N$_{2}$Sr$_{2}$Zn (space group I4/mmm, tetragonal) by fully quasi-harmonic phonons in HSE06 (with r2SCAN's k-mesh correction) → full-QHA orientation-averaged linear expansion coefficient α$_{L}$ at 300 K with the HSE06 hybrid functional 12.9 ppm/°C